Task: estimate the PBEsol result for Al2MgO4 (space group Cmcm, No. 63) (-0.5% axial strain in the [001] direction).
Answer: total energy per atom referenced to zero strain 0.239 meV/atom and uniaxial normal stress (compression negative) -1.791 GPa

Q: What does PET-OMat-S (machine-learned potential) give for Pb5SnSiC (space group I-4, No. 82)?
A: The elastic stiffness coefficient c44 is 18.25 GPa, the frequency of the highest optical mode at Γ in the computed cell is 398.5 cm⁻¹, the Poisson's ratio ν_H in the Hill approximation is 0.338, the isotropic aggregate V_P is 2.755 km s⁻¹, the polycrystalline transverse sound velocity is 1.361 km s⁻¹ and the Debye temperature from elastic constants is 142.8 K.

Q: What does MS1 give for InCuNiHf (space group F-43m, No. 216)?
A: The ΔH_f is -0.4 eV/atom.

Q: What does G0W0+BSE give for SiN2 (space group Pa-3)?
A: The exciton binding energy (lowest direct state) is 0.475 eV and the refractive index n at 589 nm with electron-hole interaction is 2.257.

Task: estimate the PBEsol result for TiAl2 (space group Cmmm).
Answer: frequency of the lowest Γ-point optical mode (negative values denote imaginary frequencies) 219.4 cm⁻¹

Q: What does LDA give for AlBi3Se6 (space group R3m, No. 160)?
A: The computed band gap is 0.5 eV.

Task: estimate the PBEsol result for NaIrTe2 (space group R3m).
Answer: bulk modulus B_0 48 GPa

Q: What does PBEsol give for HfLu2O5 (space group C2/c, No. 15) (in the Lu2TiO5 lattice) (remark: without LO-TO splitting)?
A: The top zone-centre optical mode is 791 cm⁻¹.

Q: What does optB88-vdW give for ordered SrGe0.5Si0.5N2 (space group I-4, No. 82)?
A: The m_h* (harmonic average over directions) is 1.384 mₑ.

Q: What does PBEsol give for YTlSe2 (space group P63/mmc) (+2% biaxial strain in the (0001) plane)?
A: The computed direct gap E_g,dir is 1.810 eV.

Q: What does SG4 give for ilmenite-type TiZnO3 ((0001)-plane biaxial strain: +2.4%) (remark: without LO-TO splitting)?
A: The top zone-centre optical mode is 657 cm⁻¹.

Q: What does PBEsol give for ordered Mg0.4Cd0.4Zn0.2Te (space group I-4m2, No. 119)?
A: The frequency of the lowest Γ-point optical mode (negative values denote imaginary frequencies) is 29.43 cm⁻¹.

Q: What does HSE06 give for Hf2RhAu3 (space group P4mm) (-0.5% uniaxial strain along [110])?
A: The average volume per atom is 18 Å3/atom.

Q: What does PET-MAD-S 1.6 (machine-learned potential) give for ZnAlSiN3 (space group P21)?
A: The bulk modulus B_0 is 196 GPa.

Q: What does PBEsol give for Sn2Cu2Mg (space group C2/m, No. 12)?
A: The ΔH_f is -0.1 eV/atom.

Task: estimate the LDA result for ordered GaTa0.5Nb0.5O4 (space group Cm, No. 8) (remark: doubtful: it includes the strain energy of another functional's geometry).
Answer: ΔE_mix vs. C2/m GaNbO4 and C2/m GaTaO4 -0.048 meV/atom